Calculated properties

## orthorhombic BiSr3BaSb (Imm2)
DFT (LDA) results
V/N: 36.3 A^3/atom

## monoclinic In3NP2 (Pm)
DFT-r2SCAN results
V/N: 21.9 A^3/atom